The reaction AlBr* + 2 F* → Al vacancy + AlF2Br(g) at a top Al atom (originally bonded to 6 F) on α-AlF3(01-12) at its sixfold site (1.92 nm² cell) was studied in RPBE//r2SCAN+rVV10 (remark: not checked against measurements), where its energy to desorb the etch product equals 3.03 eV. Within HSE06 ΔSCF on r2SCAN+rVV10 geometries, a C atom (in CH3; bonded to 3 H, and to Ga of the surface) of reacted AlMe3 (split into C2H6Al (on Ga and O) and CH3 (on Ga)) on pristine β-Ga2O3(010) (coverage 0.73 × 10¹⁴ cm⁻²) (remark: not checked against measurements; the surface is metastable, as it has a lower form; other products may be lower) is found to have a C 1s XPS chemical shift vs. gas-phase Al(CH3)3 (its C bonded to 3 H and Al) of -0.21 eV. Within HSE06 on r2SCAN geometries, an O atom (bonded to 2 In and 2 Ga; to 3 In and 1 Ga without the defect; 2.17 Å from the defect) at an O vacancy (charge +2; the missing O was bonded to 2 In and 2 Ga; nearest metals Ga at 2.3 Å, In at 2.3 Å, Ga at 2.4 Å, In at 2.6 Å and Ga at 3.4 Å) in amorphous indium-gallium oxide (3:1 In:Ga) (remark: such values missed their lab check; a learned potential made the glass; includes a lasting rearrangement of the glass) is found to have a ¹⁷O QCC (C_Q) of -2.61 MHz. Within rev-vdW-DF2, NH2NH adsorbed on C6H6-precovered Mo(110) with 1.1 C6H6 per nm² (1.75 nm² of surface per periodic cell) is found to have a minimum adsorbate–surface N–Mo distance of 2.16 angstrom, a N–H bond distance in the adsorbate of 1.03 angstrom and a length of the N–N bond in the adsorbed state of 1.46 angstrom. Within PBEsol ΔSCF on r2SCAN+rVV10 geometries, a surface Hf atom (bonded to 4 O and 2 F, and to N of the adsorbate; 0.9 Å below the adsorbate-free surface's top heavy atom) beside reacted trisilylamine (split into H6NSi2 (on Hf) and SiH3 (on O)) on fluorinated monoclinic HfO2(001), with 7.6 bridging F per nm² (coverage 0.95 per nm²) (remark: its lab check passed, but had no case like this; one of several forms of this termination; the surface is metastable, as it has a lower form; other products may be lower; less sure for a transition metal in a compound) is found to have a Hf 4f7/2 chemical shift referenced to the substrate's own Hf 4f7/2 line of 0.24 eV. gaseous WCl5(NHtBu) (name: (tert-butylamido)pentachlorotungsten) was studied in binary-encounter-Bethe (BEB) theory on Hartree-Fock orbitals with an ωB97M-V threshold (remark: not checked against measurements), where its total electron ionization cross section at 70 eV equals 30.6 Å², its total electron ionization cross section at 100 eV equals 29.8 Å², its total electron ionization cross section at 200 eV equals 23.6 Å², its total electron ionization cross section at 500 eV equals 13.8 Å² and its total electron ionization cross section at 1000 eV equals 8.36 Å². Si(100)-(2×1) with one Br on each dimer atom and adsorbed CF2 (adsorbed as the whole molecule, 0.85 per square nanometre) was studied in r2SCAN+rVV10 (remark: not checked against measurements; at best metastable, as a reacted form is lower in r2SCAN+rVV10), where its ΔE_ads (negative means binding) equals -0.17 eV. Within HSE06 hybrid DFT, an O atom (bonded to 3 Al at 1.77 to 1.87 Å; 2.4 Å from the defect's centre; 5.3 Å into the amorphous Al2O3 from the other interface) at an O vacancy (charge 0; 5.2 Å into the amorphous Al2O3 from the interface) in a stack of a-Al2O3/a-InGa3Zn2O8 stack (remark: one small model of the interface) is found to have a q_O (IAO, ground state) of -0.88 e.